Computed values

silicon-I, Pt interstitial, charge +1, spin 1/2, about C2h symmetry, nucleus: Si with 4 Si at 2.36 to 2.37 Å, 5.96 Å from the atom with the most spin, mean of 4 alike by r2SCAN on HSE06 geometries (remark: probably depends on the cell's size; the isotropic part lacks core polarization) => ²⁹Si a_iso -3.74 MHz, anisotropic part b of the silicon-29 hyperfine interaction (where A∥ = a + 2b) -1.94 MHz